crystal; space group; system; theory; result; observed
PtCoGeSi; Pm, No. 6; -; PBE; near-Fermi-level density of states (DOS, window half-width ≈ 0.2 eV) 0.276 states/eV per atom; -
ScAlO3 (scandium aluminate); Cm, No. 8; -; MACE-MPA-0+D3(BJ) (machine-learned potential); bulk modulus B 135 GPa; ScAlO3 (GdFeO3-type perovskite, Pnma): bulk modulus 218 GPa (isothermal, from high-pressure compression)
SnTa; P6_3/mmc, No. 194; -; MACE-MPA-0 (machine-learned potential); atomic volume 27 Å3/atom; -
CsTe2Se6; R-3m; -; LDA; near-Fermi-level density of states (DOS, window half-width ≈ 0.4 eV) 0.526 states/eV per atom; -
ordered Hf0.5Zr0.5WMo; Imm2, No. 44; at 3 GPa; r²SCAN; calculated band gap E_g 0.0 eV; -
Bi2Te3 (bismuth(III) telluride); -; two-dimensional crystal, -1% biaxial strain in its plane; HSE06@PBE; calculated band gap E_g 1.5 eV; -
tetragonal thallium indium diselenide; I4/mcm, No. 140; -; r²SCAN; E_f -0.7 eV atom⁻¹; -
ordered Sn0.8Ge0.2S0.2Te0.8; R3m, No. 160; +2% biaxial strain in the (11-20) plane; PBE; "lattice constant a 4.435 angstrom; unit-cell parameter c 56.30 angstrom; mass per unit volume 5.753 g/cm3; average nearest-neighbor distance ⟨d_NN⟩ 2.974 angstrom; min. S–1NN distance 2.818 angstrom; first-shell S bond distance (max.) 3.307 angstrom"; -